{"compound": "C40 TaSi2", "space_group": "P6222", "method": "r²SCAN", "net spin moment [μ_B/atom]": 0.00}
{"compound": "SmNiSb", "space_group": "P6_3/mmc, no. 194", "method": "r²SCAN", "remark": "4f moments left out", "net spin moment [μ_B/atom]": 0.00}
{"compound": "Sc2PdSi", "space_group": "Pmmn, no. 59", "method": "r²SCAN", "specific surface energy of the easiest face in its most favourable termination [J/m^2]": 1.13}
{"compound": "MoS2: monolayer MoS2 with 1 Cl, 1 N and 1 H added, and 1 S removed, structure a8aef5", "method": "r²SCAN", "total energy change from the initial state [eV]": -6.15}
{"compound": "InOOH-type ScO(OH)", "method": "DD-r2SCANH", "lowest direct band-to-band transition energy minus band gap in DD-r2SCANH [eV]": 0.11}
{"compound": "BaRh2B2", "space_group": "I4/mmm, no. 139", "method": "GGA-PBEsol", "formation energy from the elements [eV per atom]": -0.50}
{"compound": "NbPtAu", "space_group": "I4mm, no. 107", "method": "r²SCAN", "ρ [g/cm^3]": 16.12, "energy relative to competing phases [meV atom⁻¹]": 38, "atomisation energy per atom [eV per atom]": 5.61, "Fermi-level density of states [per eV per atom]": 0.53}
{"compound": "Si: silicon with 2 C and 1 F added, structure cbd2f6", "method": "Our DFT code (PBEsol)", "total energy change from the initial state [eV]": -0.53}
{"compound": "HO–Si–NH–Si(NH)–OCH3 surface dimer under −1% strain", "method": "VASP (PBE, initial state)", "O 1s BE shift [eV]": -0.24, "Si 2p chemical shift for the right-hand atom [eV]": 0.78}
{"compound": "SrCaH3(BH4)", "space_group": "P2_1/c, no. 14", "method": "r²SCAN", "ρ [g/cm^3]": 2.21, "energy relative to competing phases [meV atom⁻¹]": 10, "atomisation energy per atom [eV per atom]": 3.17}
{"compound": "TiTa2O7", "space_group": "I-4m2, no. 119", "method": "r2SCAN+rVV10", "average volume per atom [Å³ per atom]": 13.0}
{"compound": "Sc2Ag(100) slab", "space_group": "Pnma, no. 62", "method": "r²SCAN", "surface energy σ [J/m^2]": 1.42}
{"compound": "CsSrY2Te4", "space_group": "R-3m, no. 166", "method": "GGA-PBE", "ρ [g/cm^3]": 5.19, "atomisation energy per atom [eV per atom]": 4.01, "Fermi-level density of states [per eV per atom]": 0.38}
{"compound": "KTmS2", "space_group": "R-3m", "method": "HSE", "remark": "4f levels left out", "calculated minimum vertical gap between the valence and conduction bands [eV]": 4.10}
{"compound": "La4Rh8P9(110) slab", "space_group": "Cmcm, no. 63", "method": "RPBE", "CH3 adsorption energy (RPBE) [eV]": 0.28, "carbon adsorption energy calculated with the RPBE functional [eV]": 2.69, "DFT-RPBE adsorption energy of atomic carbon minus that of CH3 [eV]": 2.41}
{"compound": "Ba2BiSbO6", "space_group": "C2/m, no. 12", "method": "r²SCAN", "net spin moment [μ_B/atom]": 0.00}